First-principles data

Crystal	Space group	Theory	Volume [Å³/atom]
Ti4CuGa5	P4/m	DFT (r2SCAN)	15
Ti3Ni4Bi4	I-42m	DFT (PBEsol)	19
La2Zn7Ag	Amm2	PET-OMat-S (machine-learned potential)	20
TeAsCl	Cmc21	HSE06+D3	27
Nb4Co3Ni3Al2	Pm	MACE-MPA-0 (machine-learned potential)	13
MgSc3Au2	P4/mmm	DFT (r2SCAN)	21
Ru4CoIr7	C2	DFT (r2SCAN)	14
ordered Sc2LiAl1.5Ga0.5	Amm2	DFT (r2SCAN)	20
Ta2Nb2Ir5	Immm	hybrid DFT (HSE06)	16
MoSSe	Pmmn	r2SCAN+D3(BJ)-ATM	20
CuC4N6	P42/mnm	r2SCAN+rVV10	15
CsRbH2BrCl3	C2	PET-OMat-S (machine-learned potential)	31
Ti3MoRh	Cmcm	DFT (PBEsol)	15
ordered Sc0.4Ga0.2Al0.4N	F222	PET-MAD-S 1.6 (machine-learned potential)	12
Au2CdSiSe4	Pmn21	hybrid DFT (HSE06)	27
TaTi3V6Cu2	R3m	DFT (PBEsol)	14